DFT results

| compound | case | method | remark | IR intensity per cell with the field normal to the surface [km/mol] |
|---|---|---|---|---|
| α-cristobalite SiO2(101) surface with 4.9 single silanol groups per nm² | band of the O-H stretch of hydrogen-bonded OH bonded to Si (one mode per cell) at the reacting site before the step O-Ru(C5H5)* + H2O + H2O → O-Ru(OH)* + CpH + H2O (earlier: RuCp2 binds at O-H and loses Cp as CpH), supercell cross-section 1.6 nm² | DFT (PBEsol) | not checked against measurements | 33 |
| bare Ir(111) | band of the bend of CH bonded to two C and Co (mixed with the C-C stretch of CH bonded to two C and Co; the 4th highest in wavenumber of 6 such; 2 modes per cell) at the reacting site after the step CoCp(CO)2 → Co(C5H5)(CO)* + CO*, 1.0 nm² cell | rev-vdW-DF2 | not checked against measurements; the product may have lower forms | 0.4 |
| β-Si3N4(0001) covered with NH2 (6.0 nm⁻²) and NH (6.0 nm⁻²) | band of the antisymmetric C-H stretch of CH2 bonded to C and N (mixed with the C-H stretch of CH3 bonded to N; one mode per cell) at the reacting site before the step N-Hf(NH2)(NEtMe)2* + NH3 → N-Hf(NH2)2(NEtMe)* + HNEtMe (earlier: Hf(NEtMe)4 binds at N-H and loses NEtMe as HNEtMe, then NH3 replaces the grafted group's NEtMe with NH2, releasing HNEtMe), supercell cross-section 1.5 nm² | rev-vdW-DF2 | not checked against measurements | 25 |
| Si(110) surface with all other sites capped by H | band of the wag of SiH2 bonded to Ge and Si (one mode per cell) at the reacting site after the step Si2H6(g) → Si2H5* + H* (at two bonded surface atoms (bare Si and bare Ge)), supercell cross-section 1.3 nm² | r²SCAN+rVV10 | not checked against measurements; the product may have lower forms | 72 |
| H-terminated Si0.5Ge0.5(100)-(2×1) (one H per dimer atom) | band of the Ge-H stretch of GeH bonded to three Si (one mode per cell) at the reacting site before the step Si-H* + Hf(NEtMe)4 → Si-Hf(NEtMe)3* + HNEtMe, supercell cross-section 1.2 nm² | r²SCAN+rVV10 | not checked against measurements; one random arrangement of the alloy | 37 |
| hydroxyl-covered (0001) face of alpha-Al2O3 with 15.3 bridged OH groups/nm² | band of the bend of CH bonded to two C (the 5th highest in wavenumber of 9 such; 2 modes per cell) at the reacting site after the step O-H* + SiPh(OMe)3 → O-SiPh(OMe)2* + MeOH, supercell cross-section 1.4 nm² | DFT (PBEsol) | not checked against measurements; the product may have lower forms | 12 |
| bare Ru(0001) | band of the Ru-O stretch of O bonded to Mo and Ru (mixed with the Mo-Cl stretch of Cl bonded to Mo; one mode per cell) at the reacting site after the step MoO2Cl2 → MoOCl2* + O*, 1.0 nm² cell | DFT (PBEsol) | not checked against measurements; the product may have lower forms | 3.9 |
| hydroxylated monoclinic HfO2(-111) with terminal and bridging OH densities of 2.3 and 2.3 nm⁻² respectively | band of the O-H stretch of hydrogen-bonded OH bonded to two Hf (one mode per cell) at the reacting site before the step O-H* + AlMe3 → O-AlMe2* + CH4, supercell cross-section 1.3 nm² | r²SCAN+rVV10 | not checked against measurements | 38 |
| clean Mo(110) | band of the bend of CH bonded to two C and two Mo (mixed with the C-C stretch of CH bonded to two C and two Mo; the 6th highest in wavenumber of 7 such; 4 modes per cell) at the reacting site before the step C5H5* → C5H4* + H* (earlier: Cp is adsorbed alone), supercell cross-section 1.1 nm² | rev-vdW-DF2 | not checked against measurements | 1.4 |
| fluorinated monoclinic ZrO2(-111), with 18.0 F per nm² | band of the antisymmetric Zr-F stretch of F bonded to three Zr (mixed with the Zr-F stretch of F bonded to two Zr; one mode per cell), supercell cross-section 1.3 nm² | DFT (PBEsol) | not checked against measurements | 4.7 |